{"formula": "hydroxylated monoclinic HfO₂(1̄11) with 2.3 terminal and 2.3 bridging OH/nm²", "case": "reaction O-H* + ZnEt2 → O-ZnEt* + C2H6 (first ligand exchange), 1.31 nm² cell", "xc": "r2SCAN+rVV10", "remark": "not checked against measurements", "adsorption energy prior to reaction, negative for binding [eV]": -1.60, "reaction energy from separated reactants to separated products [eV]": -1.50, "reaction energy at the most stable site found, from separated reactants to separated products [eV]": -1.83, "product-complex energy relative to the separated reactants (products adsorbed, not yet desorbed) [eV]": -1.90, "desorption energy of the gaseous product [eV]": 0.40}
{"formula": "clean tungsten (110) surface", "case": "reaction Hf(NMe2)4 → C8H23HfN4* + H* (by C-H scission; Hf(NMe2)4 = tetrakis(dimethylamido)hafnium) at a full inhibitor layer of thiophene (bound by thiophene → C4H4S*; 2.7 per nm²), less one molecule per cell,, 1.48 nm² cell", "xc": "r2SCAN+rVV10", "remark": "not checked against measurements", "transition-state level, with the zero of energy at the separated reactants [eV]": -0.46, "activation barrier from the adsorbed state [eV]": 0.67, "transition-state energy difference between the inhibited and uninhibited surfaces (inhibited − uninhibited, each at its best site) [eV]": 3.16, "reaction energy before product desorption, relative to the separated reactants [eV]": -1.61}
{"formula": "the reaction cyclo[CH(O)CHCH2CH2CHCH]* → chd* + O* on Ir(111)", "case": "chd: 1,3-cyclohexadiene", "xc": "rev-vdW-DF2", "remark": "not checked against measurements", "reaction energy at infinite separation of the adsorbed species [eV]": -0.55}
{"formula": "crystalline Si₃Ge (P-4m2) with 7.5×10²⁰ cm⁻³ of B impurities at 6.25% Ge-site occupancy", "case": "ordered alloy, periodic array of neutral dopants, at the undoped r2SCAN lattice, no spin-orbit coupling", "xc": "TASK on r2SCAN geometries", "remark": "not checked against measurements", "E_VBM − EF (pristine host, rigid bands, equal hole concentration) [eV]": 0.318, "rigid-band density of states at the Fermi level of the undoped host at the same hole concentration [per eV per cm³]": 4e+21}
{"formula": "Gd-doped wurtzite AlN with Gd on 8.33% of cation sites", "case": "(0001) film at -1% biaxial strain, one quasi-random Al44Gd4N48 cell, single domain", "xc": "DFT (LDA)", "remark": "not checked against measurements", "piezoelectric stress constant e33 [C/m²]": 1.56, "piezoelectric stress constant e31 [C/m²]": -0.74, "piezoelectric stress constant e15 [C/m²]": -0.46, "clamped-film piezoelectric coefficient e31,f [C/m²]": -1.29}
{"formula": "amorphous In₂O₃ (a-In₂O₃)", "case": "72 In atoms, defect-free, quenched sample 2", "xc": "DFT-r2SCAN", "remark": "such values missed their lab check, which had only other elements; a learned potential made the glass", "mean absolute ¹¹⁵In NQCC (C_Q) over all In nuclei [MHz]": 199, "¹¹⁵In QCC C_Q (mean magnitude over the 41 atoms with an oxygen coordination number of 5) [MHz]": 209, "¹¹⁵In QCC C_Q (mean magnitude over the 28 atoms with an oxygen coordination number of 6) [MHz]": 184}
{"formula": "dissociation of adsorbed CH₃OH into CH₂OH* and H* on Si-terminated NbSi₂(101̄2)", "xc": "harmonic transition-state theory on r2SCAN+rVV10//rev-vdW-DF2", "remark": "the same calculation in rev-vdW-DF2 missed its lab check on barriers", "log10 k_fwd (s⁻¹) at 200 °C": -0.1, "log10 k_fwd (s⁻¹) at 300 °C": 2.1, "log10 k_fwd (s⁻¹) at 400 °C": 3.7, "log10 of the backward rate constant in site⁻¹ s⁻¹ at 300 °C and unit coverages": -1.7, "log10 of the reactive sticking coefficient at 300 °C": -8.5}
{"formula": "attack of aqueous F⁻, accompanied by NH₄⁺, on SiO₂ (modeled by the Si(OSiH₃)₃-OH cluster) with rupture of the Si–O bond", "case": "3 further explicit waters, etchant at 1 mol/L, its parts already together, associative path", "xc": "ωB97M-V/SMD//B3LYP-D4", "remark": "this method missed its lab check; a structure keeps a stray imaginary mode", "electronic energy ΔE of the second TS (transfer of H) measured from the separated reactants [kJ/mol]": -14.8}
{"formula": "reaction Ru(CH2CHCHCH2)(PhEt)* + O* → Ru(CH2CHCHCH2)* + cyclo[C(CH2CH3)(O)CHCHCHCHCH]* on Ru(0001)", "case": "PhEt: ethylbenzene", "xc": "RPBE//rev-vdW-DF2", "remark": "this method puts whole depositions too far uphill", "reaction energy at infinite separation of the adsorbed species [eV]": 0.11}
{"formula": "reaction Mo(NH2)(Cp)* → Mo(Cp)* + NH2* on Mo/N-terminated β-Mo2N(001)", "xc": "rev-vdW-DF2", "remark": "this method puts whole depositions too far uphill", "reaction energy at infinite separation of the adsorbed species [eV]": 0.51}
{"formula": "near-interface N dangling bond in Al₂O₃/Al₀.₂₅Ga₀.₇₅N(0001) with two N-Ga back bonds and one N-Al back bond", "case": "1.1 Å into the Al0.25Ga0.75N from interface 2, the N face, (000-1), of Al0.25Ga0.75N against Al2O3, total charge 0, reaction: N• + H2 → N-H + H", "xc": "r2SCAN+rVV10", "remark": "one path at one site in one model; the start was held apart, and is no minimum; a doubtful saddle; no saddle lies above both ends; not checked against measurements", "energy barrier from the initial state to the transition state [eV]": 0.00}
{"formula": "2×1-reconstructed Si(100) with both atoms of each dimer terminated by one H apiece", "case": "reaction HfCp2Me2 → Hf(C5H5)2Me* + Me* (opening one of the surface's Si-Si bonds; HfCp2Me2 = bis(cyclopentadienyl)dimethylhafnium), 1.18 nm² cell", "xc": "optB88-vdW//r2SCAN+rVV10", "remark": "not checked against measurements", "reaction energy before product desorption, relative to the separated reactants [eV]": -0.66}
{"formula": "F on O's site in amorphous In-Ga-Zn oxide (In:Ga:Zn = 3:1:1)", "case": "at an O site originally bonded to Ga at 2.00 Å, In at 2.19 Å, In at 2.32 Å, In at 2.34 Å, Fermi level at the conduction band minimum, against ½F2 and ½O2", "xc": "HISS", "remark": "a learned potential made the glass; not checked against measurements; one site in one model", "defect formation energy E^f[X^q] for q = +1 [eV]": -0.96, "defect formation energy E^f[X^q] for q = -1 [eV]": 0.03}
{"formula": "gas-phase dissociative ionization e⁻ + PhCF3 → C7H5F2 (SMILES F[C](F)c1ccccc1) + F⁺ + 2 e⁻", "case": "parent molecule: trifluoromethylbenzene", "xc": "PBE0-D3(BJ)//ωB97X-D3(BJ)", "thermochemical threshold Eth(0 K) [eV]": 22.28}
{"formula": "Nb at the Σ3 (111)[1-10] symmetric tilt grain boundary in bcc Mo", "case": "one solute atom per 0.69 nm²", "xc": "RPBE", "remark": "only its sign in r2SCAN was checked against measurements", "Rice-Wang ΔW_sep per solute, most favorable free-surface site on either side of the fracture (< 0 embrittling) [eV]": -0.02}
{"formula": "rutile cell of 16 TiO₂ formula units with 1 Ti replaced with La and 1 H inserted interstitially", "case": "lowest arrangement found, stress-free, space group P1", "xc": "r2SCAN+rVV10", "remark": "not checked against measurements; the rutile cell is partly reconstructed; the rutile cell can't hold a distortion that may lower it", "average length of the bonds to titanium [Å]": 1.950, "shortest bond distance involving titanium [Å]": 1.817, "effective coordination number of Ti": 5.6, "largest Ti displacement magnitude u_max from ideal positions [Å]": 0.23, "average length of the bonds to lanthanum [Å]": 2.315, "shortest bond distance involving lanthanum [Å]": 2.248}
{"formula": "amorphous InGaZnO₄ with a low mass density of 4.75 g cm⁻³", "case": "O atom (bonded to 2 Ga and 2 Zn; 3.62 Å from the defect) at interstitial H (charge +1; as a hydroxyl; nearest metals Ga at 2.4 Å, Ga at 2.6 Å, Zn at 2.7 Å, Zn at 2.9 Å and In at 3.2 Å)", "xc": "HSE06 on r2SCAN geometries", "remark": "such values missed their lab check; a learned potential made the glass; the sign means little, as η is near 1", "C_Q(¹⁷O) [MHz]": -2.45}
{"formula": "CSL Σ=3 asymmetric tilt boundary in fcc Al, with (11 11 7̄) of one grain facing (1̄ 1̄ 17) of the other and a common [11̄0] tilt axis", "xc": "LAK + Landauer transport", "remark": "the same calculation in r2SCAN missed its lab check; may include another fault beside the boundary; a lower structure may exist", "RA [fΩ m²]": 0.243, "mean probability of electron backscattering into the (11 11 7̄) grain for incidence from that grain [%]": 23.2, "mean probability of electron backscattering into the (1̄ 1̄ 17) grain for incidence from that grain [%]": 27.5, "Landauer conductance per unit area [×10¹⁵ S/m²]": 1.043}
{"formula": "amorphous InGaZnO_x (In/Ga/Zn molar ratio 2/1/1)", "case": "O atom (neighbours Ga at 1.82 Å (which has 4 O), In at 2.08 Å (5 O), In at 2.23 Å (6 O); 3.39 Å from the defect) at an O vacancy (charge 0; the missing O was bonded to 3 In and 1 Zn; nearest metals Zn at 1.7 Å, In at 1.8 Å, In at 2.2 Å, In at 2.6 Å and Zn at 3.5 Å)", "xc": "LAK ΔSCF on r2SCAN geometries", "remark": "not checked against measurements; a learned potential made the glass", "O 1s core-level shift (CLS) from the mean O binding energy in the pristine film [eV]": 0.16}
{"formula": "the reaction SiF3N(CH3)2* → N(CH3)2* + SiF3* on Ni/Si-terminated NiSi(111)", "xc": "RPBE//rev-vdW-DF2", "remark": "not checked against measurements", "reaction energy at infinite separation of the adsorbed species [eV]": -1.04}
{"formula": "gas-phase reaction Rh(Me-amd)(CO)2 + NH3 → Rh(NH2)(CO)2 + HMe-amd", "case": "Me-amd: N,N'-dimethylacetamidinato", "xc": "transition-state theory on ωB97M-V//PBE0-D3(BJ)", "remark": "not checked against measurements; the saddle lies below the separated products; the reactants first form a complex; the barrier from the reactants' complex may be much higher", "log10(k′/s⁻¹), with k′ the pseudo-first-order rate constant at 100 Pa co-reactant and 200 °C": -6.0, "log10(k′/s⁻¹), with k′ the pseudo-first-order rate constant at 100 Pa co-reactant and 300 °C": -3.4, "log10(k′/s⁻¹), with k′ the pseudo-first-order rate constant at 100 Pa co-reactant and 400 °C": -1.5}
{"formula": "β-Ga2O3 (C2/m) with Lu on 8.33% of the Ga sites (3.2×10²¹ cm⁻³)", "case": "periodic array of neutral dopants, site beside 6 O, at the undoped r2SCAN lattice, no spin-orbit coupling", "xc": "HSE06 on r2SCAN geometries", "remark": "not checked against measurements", "host-band free-carrier count per dopant": 0.00, "calculated undoped host band gap [eV]": 4.151, "energy separation of filled and empty bands in the doped crystal at the calculated k-points [eV]": 4.445}
{"formula": "PH₃ bound to hydroxylated monoclinic ZrO₂(1̄11), areal density of bridging OH 4.5/nm²", "case": "coverage 0.75 per nm², intact", "xc": "rev-vdW-DF2//r2SCAN+rVV10", "remark": "not checked against measurements", "adsorption energy (negative if bound) [eV]": -0.53}
{"formula": "gas-phase reaction ZnCl(NEtMe) → ZnCl(NHMe) + C2H4", "xc": "transition-state theory on CCSD(T)//PBE0-D3(BJ)", "remark": "not checked against measurements", "log10 k∞ (s⁻¹) at 200 °C": -17.0, "log10 k∞ (s⁻¹) at 300 °C": -11.7, "log10 k∞ (s⁻¹) at 400 °C": -8.0}
{"formula": "the gas-phase dissociative ionization e⁻ + SiN → Si⁺ + N + 2 e⁻", "case": "parent molecule: silicon mononitride", "xc": "B2GP-PLYP-D3(BJ)//ωB97X-D3(BJ)", "remark": "not checked against measurements", "thermochemical threshold Eth(0 K) [eV]": 12.28}
{"formula": "reactant-side complex (gas-phase oxidative addition, Mo(C₆H₆)(CO)₂ + NH₃ → MoH(C₆H₆)(NH₂)(CO)₂)", "case": "singlet", "xc": "PW6B95-D3(BJ)//ωB97X-D3(BJ)", "remark": "not checked against measurements", "ΔH_298 with respect to the isolated reactants [kJ/mol]": -115.4}
{"formula": "Hf(HI)NI₂ adsorbate on the Hf/N-terminated HfN(100) facet", "xc": "r2SCAN+rVV10//rev-vdW-DF2", "remark": "the same calculation in rev-vdW-DF2 missed its lab check", "energy of formation from Hf(s), HI(g), NH₃(g) and H₂(g) [eV]": -6.76}
{"formula": "gaseous CHCl", "case": "name: chloromethylene", "xc": "PBE0-D3(BJ)//ωB97X-D3(BJ)", "remark": "this method's mean absolute error is over its lab check's limit; a ground state's spin is unsure", "adiabatic electron affinity (AEA) [eV]": 1.35}
{"formula": "one Mo atom on free-standing pristine monolayer 1H-MoS2, at 6% biaxial tension", "xc": "rev-vdW-DF2 on r2SCAN+rVV10 geometries", "remark": "not checked against measurements; may not be converged; a trap on the path costs more to leave; assumes that the spin changes freely; this method shows no barrier at that structure", "through-plane migration barrier across the sheet from the landing site [eV]": -0.26}
{"formula": "α-cristobalite SiO₂(101) with a surface fluorine density of 4.9 nm⁻²", "case": "etch step (*O)3SiF + HF(g) + HF(g) → (*O)2SiF2 + *OH + HF(g) (HF breaking the Si-O back bond, with a second HF as the proton's relay), 1.63 nm² cell", "xc": "HSE06-D3(BJ)//r2SCAN+rVV10", "remark": "r2SCAN+rVV10 missed its lab check on barriers", "activation energy from the adsorbed state [eV]": 1.05, "transition-state energy minus the sum of the isolated reactant energies [eV]": 0.46, "reverse barrier from the adsorbed products [eV]": 0.57}
{"formula": "Pd at the Σ13 (320)[001] STGB in fcc Cu", "case": "one solute atom per 0.69 nm²", "xc": "DFT-PBEsol", "remark": "the same calculation in r2SCAN missed its lab check", "E_seg at the most favorable segregation site, relative to a substitutional site in bulk Cu (negative if bound) [eV]": -0.37}
{"formula": "wz-AlN:Zn,Zr with 8.33% Zn and 8.33% Zr as percentages of all cation sites", "case": "(0001) film at -3% biaxial strain, one quasi-random Al40Zn4Zr4N48 cell, single domain", "xc": "r2SCAN+rVV10", "remark": "not checked against measurements", "elastic stiffness C11 [GPa]": 402, "elastic stiffness C12 [GPa]": 182, "elastic stiffness C13 [GPa]": 125, "elastic stiffness C33 [GPa]": 401, "elastic stiffness C44 [GPa]": 87}